First-principles data

When CdSe (P63mc) is measured, the formation enthalpy is -144.8 kJ/mol. Within DFT-LDA, hexagonal CdSe (No. 194) is found to have an E$_f$ of -0.4 eV atom⁻¹.

monoclinic Pb$_4$SSe$_2$Te (No. 6) was studied in r2SCAN+rVV10, where its volume per atom equals 30 Å^3/atom.

Within GGA-PBE, trigonal YLa$_3$O$_6$ (No. 156) (remark: doubtful) is found to have an effective mass of electrons of 1.62 m_0.

hexagonal SnAlSr (No. 194) was studied in MACE-MPA-0 (machine-learned potential), where its bulk modulus equals 43 GPa.

Within rev-vdW-DF2, rhombohedral Ge$_2$Bi$_4$Se$_3$Te$_5$ (No. 160) is found to have a D$_{calc}$ of 7.228 g/cm^3, a mean NN distance of 2.969 Å, a lattice parameter along the a axis of 4.262 Å, a unit-cell parameter c of 81.33 Å and a mean distance d$_{avg}$ of the 6 nearest atoms from the Bi site of 3.099 Å.

Within PET-OMat-S (machine-learned potential), trigonal Cu$_3$CdO$_4$ (No. 156) is found to have a stiffness matrix element C44 of 5.60 GPa, a VRH Poisson's ratio of 0.449, an aggregate compressional wave velocity V$_P$ of 4.719 km/s, a transverse sound velocity v$_t$ of the polycrystalline aggregate of 1.437 km/s and a Debye temperature (elastic) of 208.3 K.

Within GGA-PBE, monoclinic Pd$_2$TiTaSi$_4$ (No. 6) is found to have a shortest bond length from Pd to its first coordination sphere of 2.466 Å and a longest Pd–X distance (X = first-shell neighbor) of 2.686 Å.

tetragonal CoRuTaTi (No. 99) was studied in GGA-PBE, where its spin polarization around the Fermi energy equals 29.47 % and its largest on-site spin moment equals 1.299 μB.